Simulation summary

| Formula | System | Method | Remark | Result |
|---|---|---|---|---|
| the reaction Rh(hfac)(CO)2* → Rh(CO)2* + hfac* on Rh(111) precovered with 15.9 Zn per nm² | 1.57 nm² cell, hfac: hexafluoroacetylacetonate | harmonic transition-state theory on r2SCAN+rVV10//rev-vdW-DF2 | the same calculation in rev-vdW-DF2 missed its lab check on clean surfaces' barriers; the slab's lower magnetic state isn't used; may be too fast, as any rise to the separated fragments isn't counted | log10 of the forward rate coefficient in s⁻¹ at 200 °C 9.8; log10 of the forward rate coefficient in s⁻¹ at 300 °C 10.5; log10 of the forward rate coefficient in s⁻¹ at 400 °C 11.0; log10 of the fraction of gas-phase collisions with the surface that lead to reaction at 300 °C 0.0 |
| SiIN(CH3)2(a) → N(CH3)2(a) + SiI(a) at the Si-terminated Mo5Si3(110) surface | - | harmonic transition-state theory on rev-vdW-DF2 | this method missed its lab check on barriers | log10 of the forward rate coefficient in s⁻¹ at 200 °C 2.3; log10 of the forward rate coefficient in s⁻¹ at 300 °C 4.0; log10 of the forward rate coefficient in s⁻¹ at 400 °C 5.2; 300 °C reverse rate constant per site at unit coverages, log10(k/s⁻¹) 1.8 |